| formula | symmetry | experiment | method | heat of formation [eV/atom] |
|---|---|---|---|---|
| AuZr₂C | P6₃/mmc | - | r²SCAN | -0.76 |
| Rh₂Pt₂La₇KTe₆ | P3̄m1 | - | r²SCAN+rVV10 | -1.50 |
| Ga₈Se₉ | P3m1 | - | r²SCAN+rVV10 | -0.65 |
| ScZn3As3 | P63mc | - | r²SCAN | -0.58 |
| GaTi₄Hf₂CsSi₉Te₂ | P4̄m2 | - | r²SCAN+rVV10 | -0.67 |
| TiMn₆O₈ | Fm3̄m | - | HSE | -2.15 |
| Pd₄Ta₃ | P4/mmm | - | r²SCAN | -0.40 |
| Zr₁₈O₄N₁₇ | C2/m | - | GGA-PBEsol | -2.07 |
| ThPr₂S₅ | Pnma | - | r²SCAN+rVV10 | -2.40 |
| Co₄P₃S | Pm | - | r²SCAN+rVV10 | -0.42 |
| CrTi₃C₄ | Cmmm | - | r²SCAN | -0.69 |
| lead iodide (PbI₂) | P6₃/mmc | PbI2 (trigonal, P-3m1): formation enthalpy -175.5 kJ/mol (298 K) | HSE06+D3 | -0.59 |